With rev-vdW-DF2, we obtain for trigonal Zr2Te3Br (space group P3m1, no. 156) a ρ of 6.16 g cm⁻³, an energy relative to competing phases of 48 meV atom⁻¹ and a DOS(EF) of 0.50 per eV per atom.
With r²SCAN, we obtain for trigonal lead(II) bromide (PbBr2) (space group P-3m1, no. 164) a smallest principal value of the conduction-band effective mass tensor of 0.34 m₀, an effective electron mass mn* in the direction of largest mass of 1.34 m₀, a m*_DOS,e of 0.51 m₀, an energy separation to the next conduction band at the CBM of 1.57 eV, a minimum interband spacing to the next-higher band over near-edge electron states of 1.47 eV and a lowest hole effective mass in any crystal direction of 0.94 m₀.